First-principles data

When Cu4Hg2SiGeS8 in Pm is calculated with PBEsol+U (remark: doubtful: it includes the strain energy of another functional's geometry), the energy of mixing from Cu2HgSiS4 and Cu2HgGeS4 in the Pmn21 structure is 0.881 meV/atom.